Computed values

La(H2PO2)3 (P-1), holes
functional: r2SCAN+SOC
Seebeck coefficient at 300 K (doping 1e+18 per cm³): 632 μV/K
Seebeck coefficient at 300 K (doping 1e+19 per cm³): 434 μV/K
Seebeck coefficient at 300 K (doping 1e+20 per cm³): 241 μV/K
Seebeck coefficient at 300 K (doping 1e+21 per cm³): 75 μV/K

Cu3PO4 (I-42m), n-type carriers
functional: HSE06+SOC
Seebeck coefficient at 300 K (doping 1e+18 per cm³): -388 μV/K
Seebeck coefficient at 300 K (doping 1e+19 per cm³): -198 μV/K
Seebeck coefficient at 300 K (doping 1e+20 per cm³): -60 μV/K